DFT results

- Na2PdO3 (space group C2/m), Ca substituting for Na (site 2 of 3), 1 in 12: r2SCAN a-axis lattice constant 5.420 Å, b lattice parameter 9.414 Å, lattice parameter c 5.616 Å, mean dopant-site bond length (CN = 6) 2.264 Å, relative change in volume per atom 2.423 %
- orthorhombic copper zinc germanium sulfide: HSE06 absorption edge at α = 10 μm⁻¹ 3.454 eV, reflectivity at 589 nm 20.77 %, refractive index n (λ = 589 nm) 2.674, k (589 nm) 0.043, refractive index n (λ = 193 nm) 2.546, k (193 nm) 1.238; vs expt.: Cu2ZnGeS4 (phase not stated): refractive index 2.65 (at 886 nm, at photon energy 1.4 eV)